Computed values

Crystal & Symmetry & Case & Functional & Result \\
\hline
skippenite (Bi$_2$Se$_2$Te) & - & 2D sheet, N = 2 layers & PBE+D3(BJ) & average nearest-neighbor distance 2.945 Å; vertical height h between the lowest and highest atoms 16.98 Å; mean interlayer spacing ⟨d⟩ 9.694 Å \\
Sr$_2$CuO$_3$ (distrontium cuprate) & Immm & (010) facet, t$_{film}$ = 8.0 Å & PBE & average nearest-neighbor distance 2.117 Å; film thickness measured between the outermost atomic centers 6.338 Å; shortest interatomic contact 1.901 Å \\
HfTiO$_4$ (hafnium titanate) & I4$_1$md & (110) facet, t$_{film}$ = 7.1 Å & PBEsol & average nearest-neighbor distance 1.911 Å; film thickness measured between the outermost atomic centers 6.651 Å; shortest interatomic contact 1.804 Å \\
ScIn$_2$N$_3$ & Cmc2$_1$ & (100) facet, t$_{film}$ = 16.0 Å & r2SCAN & average nearest-neighbor distance 2.105 Å; film thickness measured between the outermost atomic centers 14.08 Å; shortest interatomic contact 2.061 Å \\
NbVC & P3m1 & (11$\bar{2}$0) facet, t$_{film}$ = 6.1 Å & PBE & average nearest-neighbor distance 2.022 Å; film thickness measured between the outermost atomic centers 4.500 Å; shortest interatomic contact 1.939 Å \\
HfGe2 & Cmcm & (010) surface, 7.4 Å film & PBEsol & average nearest-neighbor distance 2.708 Å; film thickness measured between the outermost atomic centers 5.457 Å; shortest interatomic contact 2.667 Å \\
ScAlN2 & P4/mmm & (110) surface, 12.9 Å film & PBEsol & average nearest-neighbor distance 2.089 Å; film thickness measured between the outermost atomic centers 10.84 Å; shortest interatomic contact 1.982 Å \\
In$_4$NP$_3$ & R3m & (11$\bar{2}$0) facet, t$_{film}$ = 10.2 Å & PBE & average nearest-neighbor distance 2.403 Å; film thickness measured between the outermost atomic centers 8.995 Å; shortest interatomic contact 2.093 Å \\
AlTaO$_4$ (aluminium tantalate) & I4$_1$md & (110) facet, t$_{film}$ = 9.2 Å & PBE & average nearest-neighbor distance 1.881 Å; film thickness measured between the outermost atomic centers 8.882 Å; shortest interatomic contact 1.857 Å \\
GaInAsSb & R3m & (11$\bar{2}$0) facet, t$_{film}$ = 8.6 Å & PBEsol & average nearest-neighbor distance 2.538 Å; film thickness measured between the outermost atomic centers 7.106 Å; shortest interatomic contact 2.422 Å \\
MgZnSe2 & P3m1 & (11-20) surface, 10.4 Å film & PBE & average nearest-neighbor distance 2.483 Å; film thickness measured between the outermost atomic centers 8.816 Å; shortest interatomic contact 2.400 Å \\
CuBiOTe & P4/nmm & (100) facet, t$_{film}$ = 6.0 Å & PBEsol & average nearest-neighbor distance 2.355 Å; film thickness measured between the outermost atomic centers 4.458 Å; shortest interatomic contact 2.155 Å \\
HfVO$_4$ & - & film, in (110) orientation,, ~7 Å thick ({100} of the parent tetragonal lattice), outermost O replaced by Se & PBE & average nearest-neighbor distance 2.045 Å; vertical height h between the lowest and highest atoms 8.228 Å; nearest-neighbour distance from a substitution site to the rest of the slab 2.406 Å \\
CdSnSb$_2$ & R3m & (11$\bar{2}$0) facet, t$_{film}$ = 9.4 Å & PBE & average nearest-neighbor distance 2.817 Å; film thickness measured between the outermost atomic centers 8.143 Å; shortest interatomic contact 2.762 Å \\
anatase-type zirconium dioxide & - & (110) facet, t$_{film}$ = 4.2 Å & LDA & average nearest-neighbor distance 1.944 Å; film thickness measured between the outermost atomic centers 2.872 Å; shortest interatomic contact 1.904 Å \\
TaNbC$_2$ & P4/mmm & (110) facet, t$_{film}$ = 6.7 Å & PBEsol & average nearest-neighbor distance 2.151 Å; film thickness measured between the outermost atomic centers 4.614 Å; shortest interatomic contact 2.070 Å \\
In$_3$Al$_2$NAs$_4$ & R3m & (010) facet, t$_{film}$ = 6.0 Å & PBEsol & average nearest-neighbor distance 2.386 Å; film thickness measured between the outermost atomic centers 4.929 Å; shortest interatomic contact 2.082 Å \\
Mg3Zn2O5 & C2/m & (100) surface, 12.8 Å film & LDA & average nearest-neighbor distance 1.996 Å; film thickness measured between the outermost atomic centers 11.91 Å; shortest interatomic contact 1.850 Å \\
PtTe2 & P-3m1 & (11-20) surface, 10.1 Å film & PBE & average nearest-neighbor distance 2.633 Å; film thickness measured between the outermost atomic centers 8.198 Å; shortest interatomic contact 2.603 Å \\
WGe2 & I4/mmm & (110) surface, 9.5 Å film & PBE & average nearest-neighbor distance 2.591 Å; film thickness measured between the outermost atomic centers 7.366 Å; shortest interatomic contact 2.562 Å \\
Ti & Fm-3m & (001) surface, 18.3 Å film & PBEsol & average nearest-neighbor distance 2.812 Å; film thickness measured between the outermost atomic centers 16.01 Å; shortest interatomic contact 2.750 Å \\
ZrTiN$_2$ & R$\bar{3}$m & (10$\bar{1}$0) facet, t$_{film}$ = 3.6 Å & PBE & average nearest-neighbor distance 2.047 Å; film thickness measured between the outermost atomic centers 4.056 Å; shortest interatomic contact 1.945 Å \\
fcc cobalt & - & (111) facet, t$_{film}$ = 12.0 Å & PBEsol & average nearest-neighbor distance 2.410 Å; film thickness measured between the outermost atomic centers 9.940 Å; shortest interatomic contact 2.400 Å \\
Co2ZrSi2 & I4/mmm & (100) surface, 7.4 Å film & PBEsol & average nearest-neighbor distance 2.322 Å; film thickness measured between the outermost atomic centers 5.848 Å; shortest interatomic contact 2.188 Å \\